Simulation summary

With r2SCAN, we obtain for Mg2Ga3AlO8 in R3m a cell parameter a of 5.844 Å, a c-axis lattice parameter of 14.27 Å, a density ρ of 4.871 g/cm^3, a mean nearest-neighbor separation of 1.902 Å, a minimum first-shell coordination distance d<sub>min</sub> of O of 1.826 Å and a maximum distance from O to its first-shell neighbors of 2.077 Å.
Calculations on BiHf<sub>2</sub>NaO<sub>6</sub> in Imm2 (-2% axial strain in the [001] direction) with r2SCAN yield a lowest ω<sub>opt</sub>(Γ) (< 0 if imaginary) of 34.01 cm⁻¹.
Calculations on BeHgS<sub>2</sub> in R3m with PBEsol (remark: doubtful) yield an ε(0) of 14.2.
With r²SCAN+rVV10, we obtain for Co<sub>3</sub>CuTi<sub>4</sub> in Pmmm (sheared by +3% between the [100] and [010] axes) (remark: doubtful) a mean density of states in a window of roughly ±0.2 eV centred on E<sub>F</sub> of 0.609 states/eV per atom, a spin polarization near E<sub>F</sub> of 44.52 %, a maximum site-projected spin moment of 1.445 Bohr magnetons, a strain energy of 3.471 meV per atom and a τ<sub>shear</sub> of 2.764 GPa.